formula	space group	case	functional	remark	result
Hg2TeS	P1	-	DFT (LDA)	doubtful: it includes the strain energy of another functional's geometry	energy of mixing ΔE_mix (reference states: HgTe and HgS, both in space group P3221) 31.64 meV/atom
K2MgGeS4	I-42m	-	DFT-PBEsol	-	c33 94.71 GPa; c44 11.97 GPa; Poisson's ratio (Hill) 0.265; aggregate compressional wave velocity VP 4.302 km s⁻¹; polycrystalline transverse sound velocity 2.433 km s⁻¹; θD from elastic constants 282.9 K
WMoS3Se	P-6m2	Ti substituting for W (site 2 of 2), 1 in 6	r2SCAN+D3(BJ)	doubtful	total magnetization of the cell 0.256 Bohr magnetons; largest local spin magnetic moment μ_spin 0.065 Bohr magnetons
HgZn2S3	P2_1	(110) face, 7.6 Å thick layer	r2SCAN+D3(BJ)	-	surface energy γ 0.51 J/m²
Zr5RhZn4	P4/mmm	-	DFT-PBEsol	-	average DOS within approximately ±0.2 eV of the Fermi level 0.515 states/eV per atom; shear modulus (VRH average) 38.18 GPa; VRH-averaged elastic modulus E 104.2 GPa; c11 160.1 GPa; c12 118.5 GPa; c13 110.1 GPa
MoRu3Al2	P4/mmm	(110) face, 6.3 Å thick layer	DFT-r2SCAN	-	average nearest-neighbor distance 2.561 Å; film thickness measured between the outermost atomic centers 4.392 Å; minimum nearest-neighbour distance 2.518 Å
K2PbSSe	P21/m	-	PET-OMat-S (machine-learned potential)	-	bulk modulus K 12 GPa
Ti3GaN2	P6_3/mmc	substitutional carbon on the nitrogen site (C_N), 1/16 substitution	DFT-PBEsol	-	substitution energy 1.72 eV